First-principles data

Q: What does HSE06 give for tetragonal GdMnFeGe2 (space group No. 119)?
A: The calculated band gap is 0.00 eV.

Task: estimate the HSE06 result for LaEr3S6 (space group P21/m) (remark: 4f levels left out).
Answer: calculated band gap 1.81 eV

Task: estimate the HSE06 result for tetragonal Rb2Mn2InCl7 (space group No. 139).
Answer: calculated band gap 5.02 eV

Task: estimate the r2SCAN result for Y4Co3Ga (space group Pmm2).
Answer: calculated band gap 0.00 eV